First-principles data

| crystal | symmetry | method | result |
|---|---|---|---|
| ordered In$_{0.5}$Ga$_{0.5}$F$_3$ | R$\bar{3}$ | r2SCAN | density 4.75 g/cm^3; ΔE vs. competing phases -6 meV atom⁻¹; cohesive energy 4.14 eV per atom |
| P2S3 | P2/c | r²SCAN+rVV10 | density 2.28 g/cm^3; cohesive energy 3.45 eV per atom |